Simulation summary

With PET-MAD-S 1.6 (machine-learned potential), we obtain for K2Li2SrP2 [R-3m] ((0001) in-plane biaxial strain of -2%) a total energy per atom referenced to zero strain of 4.595 meV/atom and a mean in-plane stress σ∥ (positive = tensile) of -1.179 GPa.
With SevenNet-l3i5 (machine-learned potential), we obtain for TiMo7 [Cmmm] ((100) in-plane biaxial strain of -1%) a total energy per atom referenced to zero strain of 2.810 meV/atom and a mean in-plane stress σ∥ (positive = tensile) of -2.802 GPa.
With r²SCAN, we obtain for KTlCl4 [I4_1/a] ((100) in-plane biaxial strain of +1.5%) a total energy per atom referenced to zero strain of 0.573 meV/atom and a mean in-plane stress σ∥ (positive = tensile) of 0.289 GPa.
Calculations on CoNiSi2 [P21] (+3.6% biaxial strain in the (010) plane) with PET-OMat-S (machine-learned potential) yield a total energy per atom referenced to zero strain of 24.88 meV/atom and a mean in-plane stress σ∥ (positive = tensile) of 9.651 GPa.
With PET-MAD-S 1.6 (machine-learned potential), we obtain for SrPd2In [Pmma] ((001) in-plane biaxial strain of +2%) a total energy per atom referenced to zero strain of 5.950 meV/atom and a mean in-plane stress σ∥ (positive = tensile) of 1.953 GPa.
With HSE, we obtain for NbPdSi [Pnma] ((010) in-plane biaxial strain of -2.4%) a total energy per atom referenced to zero strain of 13.44 meV/atom and a mean in-plane stress σ∥ (positive = tensile) of -6.462 GPa.
With rev-vdW-DF2, we obtain for SnGeSSe3 [P3m1] ((0001) in-plane biaxial strain of +0.8%) a total energy per atom referenced to zero strain of 1.000 meV/atom and a mean in-plane stress σ∥ (positive = tensile) of 0.861 GPa.
Calculations on InAlPAs [Pmm2] (-1.5% strain applied along the [001] axis) with PET-OMat-S (machine-learned potential) yield a total energy per atom referenced to zero strain of 1.064 meV/atom and a uniaxial stress σ (positive in tension) of -0.888 GPa.